Simulation summary

When Ba6Ga2NF (Fm-3m, cubic) is calculated with r2SCAN+rVV10, the interband imaginary permittivity ε″ at 0.5 eV is 28, the interband imaginary permittivity ε″ at 0.75 eV is 12, the interband imaginary permittivity ε″ at 1 eV is 11, the interband imaginary permittivity ε″ at 1.25 eV is 11, the interband imaginary permittivity ε″ at 1.5 eV is 11 and the interband imaginary permittivity ε″ at 2 eV is 9.8.